DFT results

compound	symmetry	case	theory	remark	γ_surf [J m⁻²]
Co3Pd	Imm2	(100) surface, 5.1 Å film	MACE-MPA-0 (machine-learned potential)	-	2.01
trigonal Ga2AlP2Sb	No. 156	(11-20) slab, film thickness 8.1 Å	PW91	doubtful: it includes the strain energy of another functional's geometry	0.54